{"compound": "clean CoSi2(111) with the surface stacking sequence Si/Co/Si", "system": "surface Co atom (bonded to 7 Si, and to Cl of the adsorbate; 0.4 Å below the adsorbate-free surface's top heavy atom) beside intact adsorbed MoOCl4, coverage 0.91 per nm²", "method": "r2SCAN+rVV10", "remark": "partly dissociated, with a bond stretched by over 18%; at best metastable, as a reacted form is lower", "shortest Co–Si bond length [Å]": 2.29, "longest Co-Si bond distance [Å]": 2.43, "Co(surface)-Cl(adsorbate) bond distance [Å]": 2.36}
{"compound": "hafnium silicate", "space_group": "I4_1/amd, #141", "system": "N incorporated on the O sublattice complexed with a Si antisite on the Hf site, in its lowest form at each charge", "method": "DD-r2SCAN", "remark": "not checked against measurements", "ΔV_rel (q = +1, EF = EV) [Å^3]": -9.6, "ΔV_rel (q = +1, EF = EC) [Å^3]": -5.7, "rate of change of the formation energy with equibiaxial tensile strain in (001), charge +1, Fermi level at the top of the valence band [meV/%]": 359, "rate of change of the formation energy with uniaxial-stress tensile strain along [100], q = +1, Fermi energy at the valence band edge, lowest value over orientations [meV/%]": 147, "max. dE_f/dε over orientations (uniaxial stress ∥ [100], tensile ε > 0, q = +1, EF = E_VBM) [meV/%]": 192}
{"compound": "OH-terminated amorphous InGaZnO4 (6.9 OH nm⁻²)", "system": "band of the bend of OH bonded to Ga and In (the lower in wavenumber of 2 such; one mode per cell) at the reacting site after the step O-H* + O-Si(SiCl3)Cl2* → (O)2Si(SiCl3)Cl* + HCl (earlier: Si2Cl6 binds at O-H and loses Cl as HCl; SiCl3 = trichlorosilyl), 1.2 nm² cell", "method": "r2SCAN+rVV10", "remark": "not checked against measurements; one small patch, and a learned potential made the glass; the product may have lower forms; less sure, as it couples to atoms that were held", "IR intensity per cell from the dynamic dipole normal to the surface [km/mol]": 17}
{"compound": "tungsten", "space_group": "Pm-3n, #223", "system": "Pd interstitial defect", "method": "RPBE on r2SCAN geometries", "remark": "not checked against measurements", "heat of solution of Pd from bulk palladium [eV]": 7.12}
{"compound": "bare monoclinic HfO2(-111)", "system": "O atom (bonded to C and Si, and to Hf of the surface) of intact adsorbed SiMe3(OMe), coverage 0.76 per nm²", "method": "PBEsol ΔSCF on r2SCAN+rVV10 geometries", "remark": "its lab check passed, but had no case like this", "O 1s core ionization energy (relative to the vacuum level of the surface with no adsorbate, calibrated using one experimental peak) [eV]": 538.32, "ΔEB(O 1s) relative to the substrate line [eV]": 2.67}
{"compound": "H diffusion along the coincidence interface of Cu(111) with O-terminated α-quartz SiO2(0001)", "system": "matched at 4:1 surface cells, rotated by 0°, SiO2 strained by 2.8% and 2.8%", "method": "PBEsol", "remark": "the same calculation in r2SCAN missed its lab check; an idealized interface", "Q ∥ [-101] (incl. any defect formation) [eV]": 1.44, "Q ∥ [1-21] (incl. any defect formation) [eV]": 1.46, "activation energy difference relative to bulk diffusion, along the easiest direction [eV]": 1.04, "segregation-corrected activation energy difference, Qgb + E_seg − Q_bulk (easiest direction) [eV]": -0.14}
{"compound": "monoclinic zirconium dioxide", "system": "C incorporated on the O sublattice complexed with N incorporated on the O sublattice, charge +2, spin 1/2, on the O site with 3 Zr at a mean 2.09 Å and the O site with 3 Zr at a mean 2.09 Å, about C1 symmetry, nucleus: Zr with 5 O at 2.06 to 2.18 Å, 1 N at 2.28 Å and 1 C at 2.29 Å, 2.29 Å from the atom with the most spin", "method": "r2SCAN on HSE06 geometries", "remark": "hardly checked against measurements for such a metal; the orbital term is left out, and may be large; the isotropic part lacks core polarization; in a test radical the isotropic part was over 25% off the all-electron value", "axial hyperfine parameter b of ⁹¹Zr (defined by A∥ = a + 2b) [MHz]": -15.8}
{"compound": "Pt(111) with adsorbed Pt(CH3)2(CO)", "method": "RPBE//rev-vdW-DF2", "remark": "the same calculation in rev-vdW-DF2 missed its lab check", "ΔEf [Pt(s), CH4(g), H2O(g), H2(g) reference] [eV]": 3.40}
{"compound": "bare m-WO3(001)", "system": "reaction TiCl4 → TiCl3* + Cl* (dissociative adsorption), 1.08 nm² cell", "method": "HSE06-D3(BJ)//r2SCAN+rVV10", "remark": "r2SCAN+rVV10 missed its lab check on barriers", "activation barrier from the adsorbed state [eV]": 0.54, "ETS relative to separated reactants [eV]": -0.54, "reverse barrier [eV]": 0.15, "overall energy barrier (largest rise from any state to a later one) [eV]": 0.54}
{"compound": "the first transition state in the aqueous cleavage of the Si-O bond of Si(OH)2F-OSi(OH)3 (a cluster model of SiO2) by HF", "system": "2 further explicit waters, etchant at 1 mol/L, associative path; at this point: Si-F forms and H transfer", "method": "ωB97M-V/SMD//B3LYP-D4", "Wiberg index of the scissile Si–O bond to the leaving group": 0.69, "partial charge on the central Si from IAO population analysis [e]": 1.97, "IAO charge q(O) of the leaving atom [e]": -1.02, "Si-F WBO (bond being formed)": 0.22}
{"compound": "3C-SiC", "space_group": "F-43m", "system": "Cr on Si's site, 3C polytype, charge 0, spin 1, about Td symmetry, nucleus: C with 4 Si at 1.89 Å, 3.62 Å from the atom with the most spin, mean of 12 alike", "method": "HSE06", "A_iso(¹³C) [MHz]": 0.21, "anisotropic ¹³C HFC A_aniso (A∥ = A_iso + 2A_aniso) [MHz]": 0.48, "integrated spin magnetization in the atom's Voronoi volume [electrons]": 0.000}
{"compound": "bixbyite indium(III) oxide", "space_group": "Ia-3, #206", "system": "Ni incorporated on the In sublattice, S6-symmetric In site, charge -1, 2 unpaired electrons", "method": "r2SCAN", "Ni off-centering distance d_off [Å]": 0.00}